First-principles data

crystal & symmetry & method & computed band-gap energy [eV] \\
\hline
BaSiTeSe$_2$ & Pnma & r2SCAN & 1.7 \\